- gas-phase dissociative electron attachment e⁻ + VO(OMe)3 → V(OMe)3⁻ + O: r2SCAN-D4//ωB97X-D3(BJ) (remark: not checked against measurements) thermodynamic energy threshold E_thr at 0 K 6.21 eV
- aqueous cleavage of the B-O bond of B(OH)2-OSi(OH)3 (a cluster model of borosilicate glass) by H2O2 (keeping its O-O bond), associative attack at 1 molar etchant, with 3 more water molecules included explicitly: r2SCAN-D4/SMD//B3LYP-D4 (remark: this method missed its lab check; the change with temperature is unreliable) log10 of the Eyring rate constant per bond (s⁻¹) at 80 °C and 1 M etchant 4.1
- Bi-substituted SnO2 (P42/mnm, Sn-site dopant fraction x = 4.17%, N_Bi = 1.1×10²¹ cm⁻³), neutral dopants in a periodic supercell, undoped r2SCAN lattice parameters, without SOC: TASK on r2SCAN geometries (remark: not checked against measurements; its carriers are neither clearly free nor bound) calculated mean energy of the majority-spin Bi s level in the gap (above the valence band edge) 1.61 eV, calculated bottom of the majority-spin Bi s level in the gap (above the valence band edge) 1.40 eV, calculated top of the majority-spin Bi s level in the gap (above the valence band edge) 1.68 eV, filling of the majority-spin Bi s level in the gap 100 %, share on Bi of the majority-spin Bi s level in the gap 32 %
- Cl on O's site in amorphous InGaZnO4, at an O site originally bonded to Zn at 1.96 Å, In at 2.03 Å, In at 2.08 Å: DD-PBE0 (remark: a learned potential made the glass; not checked against measurements; one site in one model; the ion has left its site, so it's more like an interstitial near a neutral vacancy) (+1/-1) transition level below the conduction band 0.33 eV
- GaP (gallium(III) phosphide), Fe dopant on a Ga site (Fe_Ga), at the chemical-potential limit giving the lowest formation energy, Δμ(Fe) = -0.09 eV, Δμ(Ga) = -0.25 eV (elemental references): r2SCAN with HSE06 band edges (remark: the defect may not keep this charge in a larger cell; not checked against measurements) formation energy (charge +1, Fermi level at VBM) 1.50 eV
- gas-phase dissociative electron attachment e⁻ + PdCp(allyl) → PdCp⁻ (rearranged) + allyl: r2SCAN-D4//ωB97X-D3(BJ) (remark: not checked against measurements) thermodynamic energy threshold E_thr at 0 K 1.74 eV
- H-covered 3C-SiC(001)-2×1, band of the bend of SiH bonded to two C and Si (the lower in wavenumber of 2 such; one mode per cell) at the reacting site before the step CH3(g) + H* → CH4(g) (at a surface Si atom), simulation cell of 1.5 nm²: DFT-PBEsol (remark: not checked against measurements; less sure, as it couples to atoms that were held) surface-normal component of the infrared intensity per cell 0.0 km/mol
- cyclo-C(CC)CHCH(O)CHCHCH adsorbed on Mo(111): rev-vdW-DF2 (remark: this method missed its lab check) reaction energy to form it from the gases CH4, H2O and H2 6.49 eV
- LuNi2Si2 [I4/mmm]: DFT-HSE06 (remark: not checked against measurements) ρλ along the a axis at constant λ 11.8 ×10⁻¹⁶ Ω m², ρ₀λ product along c (constant mean free path approximation) 7.08 ×10⁻¹⁶ Ω m², ρλ averaged over directions at constant λ 9.66 ×10⁻¹⁶ Ω m²
- (110)-oriented silicon with hydrogen surface termination outside the reaction site, band of the bend of SiH bonded to Ge and two Si (2 modes per cell) at the reacting site after the step SiH2Cl* → SiH* + HCl(g) (at two bonded surface atoms (Ge-SiH2Cl and Ge-H)), simulation cell of 1.3 nm²: DFT-PBEsol (remark: not checked against measurements; the product may have lower forms) surface-normal component of the infrared intensity per cell 0.7 km/mol
- the fifth transition state in the aqueous cleavage of the Si-O bond of SiF3-OSiH3 (a cluster model of SiO2) by HO2⁻ (keeping its O-O bond), 3 further explicit waters, etchant at 1 mol/L, associative path; at this point: Si-O breaks: ωB97M-V/SMD//B3LYP-D4 Wiberg index of the scissile Si–O bond to the leaving group 0.08, net atomic charge of the silicon centre from intrinsic atomic orbitals 1.98 e, IAO charge on the leaving O -0.90 e
- t-ZrO2 (110) slab in vacuum (P42/nmc, 2 cation layers), top and bottom surfaces each with 2 H2O added per 26 Å², Miller indices of the 3.6 × 3.6 × 5.2 Å cell: HSE06 on r2SCAN+rVV10 geometries (remark: not checked against measurements; sensitive to the arrangement of H; the k-mesh can miss a band edge) electron affinity (EA) based on the bulk conduction band edge, averaged over the top and bottom surfaces 1.04 eV
- gas-phase reaction Cr(CO)5(PH3) → Cr(CO)5 + PH3: a collision-limit estimate on PBE0-D3(BJ) (remark: not checked against measurements) log10(k∞,max/s⁻¹) at 200 °C 1.0, log10(k∞,max/s⁻¹) at 300 °C 4.1, log10(k∞,max/s⁻¹) at 400 °C 6.2
- dissociation of adsorbed COH into CO* and H* on Si-terminated t-WSi2(112) (tetragonal): RPBE//rev-vdW-DF2 activation energy (Ea) relative to the adsorbed reactant state 0.72 eV
- La3Pt4Zn4 [Immm], r2SCAN-relaxed structure, a < b < c: LAK G/A (ballistic) across (111) 0.475 ×10¹⁵ S/m²
- amorphous InGaZnO_x (In/Ga/Zn molar ratio 4/2/3), Ga atom (neighbours O at 1.81, 1.84, 1.85 and 1.93 Å; nearest metal Ga at 3.15 Å; 3.72 Å from the defect) at interstitial H (charge +1; as a hydroxyl; nearest metals Ga at 2.3 Å, Zn at 2.4 Å, Ga at 2.8 Å, In at 3.1 Å and Zn at 3.2 Å): DFT-r2SCAN (remark: such values missed their lab check; a learned potential made the glass) ⁷¹Ga C_Q -19.0 MHz, quadrupolar asymmetry 0.85